DFT results

ScWMo4 (space group C2/m, #12) / PET-MAD-S 1.6 (machine-learned potential) / bulk modulus 181 GPa
TiFe6Ge4Si2 (space group P6/mmm, #191) / HSE12s / magnetic moment 0.05 μB/atom
LaAgIn5 (space group P4/mmm) / DFT-PBEsol / density of states within about 0.2 eV of the Fermi level 0.437 states/eV per atom
MnNi6Zn (space group P4/mmm) / DFT-r2SCAN / volume 11.1 Å³/atom